free-standing (101) slab of polar orthorhombic (Pca21) Hf₀.₅Zr₀.₅O₂ with 8 cation layers, P along c, Hf and Zr ordered on alternate planes, 1 NH substituted for as many O per 37 Å² on each face | HSE06 on r2SCAN+rVV10 geometries (remark: not checked against measurements; the bare film is only metastable; it may have no barrier to the lower form; sensitive to the arrangement of H; only metastable) | ionization potential change ΔI compared with the bare slab (bulk valence band top to vacuum level, both faces averaged): -0.49 eV